{"compound": "Ta5Cr", "space_group": "Cmmm", "system": "(100) surface plane, slab thickness = 9.2 Å", "method": "HSE06", "work function [eV]": 4.9}
{"compound": "CsTaP2O8", "space_group": "C2/m", "method": "PBEsol", "calculated widest gap near the Fermi level [eV]": 3.493, "calculated gap between filled and empty levels [eV]": 3.493}
{"compound": "ordered NbW0.5Mo0.5Se4", "space_group": "P-6m2", "method": "r²SCAN+D3(BJ)", "lattice constant a [Å]": 3.377, "lattice constant c [Å]": 25.83}
{"compound": "Sr3Bi2", "space_group": "P-3m1", "system": "(11-20) surface plane, slab thickness = 8.4 Å", "method": "HSEsol", "ionization potential [eV]": 3.6}
{"compound": "MnHfF6", "space_group": "R-3", "system": "(10-10) surface plane, slab thickness = 8.3 Å", "method": "PBEsol", "calculated band gap [eV]": 1.9}
{"compound": "PbCO2Cl", "space_group": "C2/m", "system": "I_{Cl} defect, sublattice concentration 1/8", "method": "HSE06", "calculated widest gap near the Fermi level [eV]": 4.138, "calculated gap between filled and empty levels [eV]": 4.138}
{"compound": "InSiO3", "space_group": "P-31m", "method": "r2SCAN", "formation energy [eV per atom]": -2.4}
{"compound": "Sr2HfTiO6", "space_group": "C2/m", "system": "Zr substituting for Ti, 1 in 4", "method": "r2SCAN", "substitution energy [eV]": -0.5}
{"compound": "Nb2W2S5Se3", "space_group": "P1", "system": "P substituting for Se (site 1 of 3), 1 in 6", "method": "rVV10", "density of states within about 0.4 eV of the Fermi level [states/eV per atom]": 0.564}
{"compound": "IrIn2", "space_group": "Fm-3m", "system": "(110) surface plane, slab thickness = 4.5 Å", "method": "r2SCAN", "work function [eV]": 4.3}
{"compound": "Mn2Fe3Co2", "space_group": "C2/m", "method": "MACE-MPA-0 (machine-learned potential)", "shear modulus (Hill average) [GPa]": 74.58, "Young's modulus (Hill average) [GPa]": 191.1, "Poisson's ratio (Hill average)": 0.281, "longitudinal speed of sound in a polycrystal [km/s]": 5.457, "transverse speed of sound in a polycrystal [km/s]": 3.012, "elastic Debye temperature [K]": 443.9}
{"compound": "alpha-HGaO2", "space_group": "Pnma", "system": "(010) surface plane, slab thickness = 4.5 Å", "method": "PBEsol", "ionization potential [eV]": 8.4}
{"compound": "HfSn3S5Se3", "space_group": "Pm", "system": "sheet, 2 layers", "method": "r²SCAN+D3(BJ)", "remark": "doubtful", "electron affinity [eV]": 5.7}
{"compound": "InAl4N5", "space_group": "Imm2", "system": "neutral In vacancy, 50-atom cell, from the pure elements", "method": "r²SCAN+D4", "remark": "doubtful: it includes the strain energy of another functional's geometry", "formation energy [eV]": 5.9}
{"compound": "Li2Nb2Se3S", "space_group": "P3m1", "system": "(11-20) surface, 6.9 Å film", "method": "HSE06", "electron affinity [eV]": 4.1}
{"compound": "CaHgBr2", "space_group": "R-3m", "system": "(11-20) surface plane, slab thickness = 14.5 Å", "method": "HSE12s+SOC", "remark": "doubtful: the result may owe much to the strain of another method's geometry", "calculated smallest direct gap [eV]": 2.253}
{"compound": "Ca3Pt2Ge3", "space_group": "P21/m", "method": "HSE06", "density of states within about 0.4 eV of the Fermi level [states/eV per atom]": 0.401}
{"compound": "Mg2GeO4", "space_group": "Imma", "system": "Nb substituting for Ge, 1 in 4", "method": "HSE06", "calculated widest gap near the Fermi level [eV]": 2.798, "calculated gap between filled and empty levels [eV]": 1.518, "net spin moment of the cell [μB]": 0.999, "largest spin moment on one atom [μB]": 0.762, "measured": "Mg2GeO4 (spinel, Fd-3m): optical gap = 5.1 eV (film, spectroscopic ellipsometry)"}
{"compound": "YScCu", "space_group": "I4mm", "method": "HSE06", "calculated band gap [eV]": 0.0}
{"compound": "CaAu10Cu2", "space_group": "P-1", "system": "neutral Au-on-Cu antisite, 26-atom cell, from the pure elements", "method": "PBEsol", "formation energy [eV]": 0.3}
{"compound": "Pd2B", "space_group": "Pnnm", "system": "Al_{Pd} defect, sublattice concentration 1/16", "method": "r2SCAN", "substitution energy [eV]": 0.8}
{"compound": "HfTi4Mo3Si8", "space_group": "Pmm2", "method": "r2SCAN", "lattice constant a [Å]": 3.126, "lattice constant b [Å]": 8.066, "lattice constant c [Å]": 9.528}
{"compound": "Y2CuGa", "space_group": "Fm-3m", "system": "(110) surface plane, slab thickness = 12.3 Å", "method": "LDA", "calculated band gap [eV]": 0.0}
{"compound": "Ge5Si3", "space_group": "Amm2", "system": "neutral Si interstitial, 48-atom cell, Ge-rich", "method": "r²SCAN+SOC", "remark": "doubtful: it includes the strain energy of another functional's geometry", "formation energy [eV]": 4.0}
{"compound": "TiPt5", "system": "(100) slab, roughly 10 angstroms thick", "method": "HSE06", "density of states within about 0.2 eV of the Fermi level [states/eV per atom]": 0.534}
{"compound": "LiCaUF8", "space_group": "I-4", "system": "W substituting for U, 1 in 4", "method": "PBEsol", "largest spin moment on one atom [μB]": 1.002}
{"compound": "ScNi4Pt", "space_group": "Cmmm", "method": "MACE-MPA-0 (machine-learned potential)", "shear modulus (Hill average) [GPa]": 74.11, "Young's modulus (Hill average) [GPa]": 193.5, "highest zone-centre vibration of the computed cell [cm⁻¹]": 323.5, "Poisson's ratio (Hill average)": 0.306, "longitudinal speed of sound in a polycrystal [km/s]": 5.283, "transverse speed of sound in a polycrystal [km/s]": 2.795}
{"compound": "WMn2", "space_group": "Fd-3m", "system": "W_{Mn}⁰ defect, simulation box of 24 atoms", "method": "OFR2", "density of states within about 0.4 eV of the Fermi level [states/eV per atom]": 1.238}
{"compound": "Y3PSe2", "system": "(10-10) slab, film thickness ~14 Å, {211}-oriented with respect to the parent cubic axes", "method": "PBEsol", "density of states within about 0.2 eV of the Fermi level [states/eV per atom]": 0.449}
{"compound": "ordered CuAlS1.5Se0.5", "space_group": "C2", "system": "Mn_{Cu} defect, sublattice concentration 1/8", "method": "r²SCAN+rVV10", "remark": "doubtful: the moment doesn't fit the electron count, so bands are partly filled on this k-mesh", "net spin moment of the cell [μB]": 4.139, "largest spin moment on one atom [μB]": 3.774}
{"compound": "Ti2CSb", "space_group": "R-3m", "system": "(11-20) surface plane, slab thickness = 9.6 Å", "method": "HISS", "work function [eV]": 4.1}
{"compound": "K2CaSnO4", "space_group": "P2/m", "system": "Ca_{K}⁰ defect (site 2 of 2), 32-atom supercell, referenced to the pure elements", "method": "r²SCAN+D3(BJ)-ATM", "formation energy [eV]": -1.0}